Simulation summary

ordered MgSi0.5Sn0.5 in No. 139 by LDA -> mean density of states in a window of roughly ±0.2 eV centred on E_F 0.349 states/eV per atom, average band velocity magnitude at E_F 11.40 10⁵ m/s
AgIn2NiBiSb in No. 5, under 8 GPa by MACE-MPA-0 (machine-learned potential) -> lowest zone-centre optic mode frequency (negative when imaginary) 32.80 1/cm